First-principles data

* A-type Y$_{2}$O$_{3}$: r2SCAN+D3(BJ) total (electronic + ionic) dielectric constant 18 [experiment: Y2O3 (cubic, Ia-3): static permittivity = 15]
* Fr2PdH6 (Fm-3m), at 2 GPa: r2SCAN total (electronic + ionic) dielectric constant 5